* diamond-cubic Ge (Fd-3m), In on Ge's site next to N on Ge's site, at the measured lattice, charge 0: r2SCAN average Bader charge of 3 Ge atoms 2.6 Å from the defect center 0.40 e, average Bader charge of 3 Ge atoms 3.3 Å from the defect center -0.13 e, average Bader charge of 5 Ge atoms 4.0 Å from the defect center -0.01 e, average Bader charge of 2 Ge atoms 4.3 Å from the defect center 0.00 e, average Bader charge of 2 Ge atoms 4.7 Å from the defect center -0.01 e, q_Bader(Ge) for one atom 4.8 Å from the defect center -0.01 e